First-principles data

Compound, Space group, Case, Theory, T_N from exchange constants fitted to spin-configuration energies [K], experiment
hexagonal Fe3Sc2Si, P6_3/mmc, transition: Néel, "r2SCAN fit to orders, Monte Carlo", 1078, -
triclinic TiFeO3, P-1, transition: Néel, "r2SCAN+U fit to orders, Monte Carlo", 32, "TiFeO3 (ilmenite, R-3): Néel temperature 55 K (pure synthetic)"